Calculated properties

formula & method & remark & result \\
\hline
vertical SnSe$_2$/SnSb$_2$Te$_4$ heterostructure of monolayers & HSE06 with r2SCAN's spin-orbit shift & unreliable, as it has next to no gap & calculated E$_g$(bottom layer) 0.585 eV; calculated E$_g$(top layer) 1.45 eV \\
bcc Li(110) deposited on tetragonal Zr$_2$Ni(211) & r2SCAN+rVV10 & - & interfacial work of separation 1.80 J/m2; shortest distance across the interface 2.45 Å; work function of the film minus that of the substrate -0.739 eV \\
tetragonal TaP(101) deposited on cubic RbCaF$_3$(100) & r2SCAN+rVV10 & - & shortest distance across the interface 2.10 Å; interface dipole potential step ΔV 2.63 eV \\
Fm-3m NaF(100) on Pca21 ZrO2(100) & r2SCAN+rVV10 & - & interfacial work of separation 0.813 J/m2; shortest distance across the interface 2.17 Å; interface dipole potential step ΔV -2.73 eV \\
tetragonal GeO$_2$(110) deposited on orthorhombic BiInO$_3$(010) & r2SCAN+rVV10 & - & interfacial work of separation 2.07 J/m2; shortest distance across the interface 1.81 Å; interface dipole potential step ΔV 1.75 eV \\
tetragonal TaO$_2$(101) deposited on rhombohedral ZnSnF$_6$(01$\bar{1}$2), fit 2 & r2SCAN+rVV10 & this method failed a lab check: work of separation & interfacial work of separation 2.89 J/m2 \\
Fm-3m Pd(110) on R-3m SrCN2(01-12) & r2SCAN+rVV10 with HSE06 band edges & this method failed a lab check: a barrier's change between two metals on one substrate & electron injection barrier 2.35 eV; hole injection barrier 2.06 eV \\
fcc Cu(100) deposited on orthorhombic CrB(010), fit 3 & r2SCAN+rVV10 & - & interfacial work of separation 3.66 J/m2; shortest distance across the interface 1.96 Å \\
GaAs/Hg0.5Zn0.5S on GaAs(110) & HSE06 with spin–orbit coupling & this method failed a lab check: barrier for electrons & conduction band offset of the second layer with respect to the first layer -0.752 eV \\
P4/mmm TiAl(001) on P-3m1 PtTe2(0001) & r2SCAN+rVV10 & - & interfacial work of separation 2.40 J/m2; shortest distance across the interface 2.63 Å; work function of the film minus that of the substrate 0.214 eV \\
trigonal CdAs$_2$O$_6$(10$\bar{1}$2)/cubic Rb$_2$TeCl$_6$(100) heterointerface, fit 2 & r2SCAN+rVV10 with HSE06 band edges & - & valence band offset of the film with respect to the substrate -2.73 eV; conduction band offset of the film with respect to the substrate -1.59 eV \\
Fm-3m Rh(100) on P-4m2 AlInAs2(100) [zincblende (110)], fit 2 & r2SCAN+rVV10 & this method failed a lab check: work of separation & interfacial work of separation 3.61 J/m2 \\